formula	symmetry	method	remark	energy of mixing from FeCo8 and MoCo8 in the I4/mmm structure [meV/atom]
monoclinic FeMoCo₁₆	C2/m	r²SCAN	doubtful	0.601